Q: What does PBEsol give for In2AlNAs2 (space group I-4m2)?
A: The stiffness matrix element C44 is 42.05 GPa, the Hill-averaged Poisson ratio is 0.314, the empirically estimated Vickers hardness is 5.075 GPa, the longitudinal wave velocity of the polycrystalline aggregate is 4.796 km/s, the polycrystalline shear wave velocity is 2.498 km/s and the Debye temperature from elastic constants is 298.8 K.

Task: estimate the PBEsol+DMFT result for an IrNi5(100) slab (space group C2/m) (15.0 Å film).
Answer: maximum PM-phase persistent d-shell moment 0.389 Bohr magnetons, largest equal-time local magnetic moment of any d shell 1.064 Bohr magnetons and quasiparticle mass renormalization 1.821

Task: estimate the sX-LDA result for RbAuSeS2 (space group C2/c).
Answer: calculated band gap 1.98 eV

Q: What does PBEsol give for the Bi_In defect in Ni3In (space group Pm-3m) (1 in 8)?
A: The average DOS within approximately ±0.4 eV of the Fermi level is 1.130 states/eV per atom, the spin polarisation near the Fermi level is -21.44 %, the net spin magnetization integrated over the cell is 4.232 Bohr magnetons and the maximum local spin moment is 0.212 Bohr magnetons.

Q: What does r2SCAN give for the neutral Ag_Cu defect in Pd3AgCu2 (space group P4/mmm) (24-atom cell)?
A: The average outward breathing displacement of the defect's nearest neighbours is 0.084 Å and the max. displacement of host atoms is 0.095 Å.

Task: estimate the TM result for the Hg_Ga defect in Zr2Pt2GaAl (space group P-6m2) (1 in 6) (remark: doubtful: it includes the strain energy of another functional's geometry).
Answer: substitutional energy 1.22 eV

Q: What does LDA give for MoNiP (space group P-62m) (remark: doubtful: it includes the strain energy of another functional's geometry)?
A: The E_form is -0.67 eV/atom.

Task: estimate the r2SCAN result for a LaNi2In(11-20) slab (space group R-3m) (8.8 Å film).
Answer: average DOS within approximately ±0.2 eV of the Fermi level 0.712 states/eV per atom

Task: estimate the PBEsol result for the (110) surface of MnCo4Ga5 (space group P4/mmm) (5.9 Å film).
Answer: average DOS within approximately ±0.2 eV of the Fermi level 0.818 states/eV per atom and maximum local spin moment 3.220 Bohr magnetons

Task: estimate the HSE06 result for the Ta_Nb defect in NbMo7 (space group P4/mmm) (1 in 4).
Answer: average DOS within approximately ±0.4 eV of the Fermi level 0.399 states/eV per atom

Q: What does sX-LDA give for a Rb2OsO4(101) slab (space group I-42m) (10.2 Å film)?
A: The valence band maximum below the vacuum level is 5.37 eV.

Task: estimate the PET-MAD-S 1.6 (machine-learned potential) result for a Ba2LaRh(101) slab (space group P4/nmm) (12.0 Å film).
Answer: E_surf 0.52 J/m^2

Q: What does HSE12s give for a Ti2MoPd(110) slab (space group Fm-3m) (11.0 Å film)?
A: The average DOS within approximately ±0.2 eV of the Fermi level is 0.546 states/eV per atom.

Q: What does PBEsol give for a (010)-oriented film of VNi2Ge (about 8 Å thick (on the ordered crystal's own axes))?
A: The calculated band gap is 0.00 eV.

Q: What does r2SCAN0 give for the Bi_Sb defect (next to 6 Te) in Sb4S3SeTe2 (space group Cm) (1 in 12)?
A: The calculated largest energy gap near the Fermi level is 1.030 eV and the calculated electronic gap between occupied and empty levels is 1.030 eV.

Task: estimate the HSE06 result for MgCd2Hg2S5 (space group Imm2).
Answer: calculated direct gap E_g,dir 1.526 eV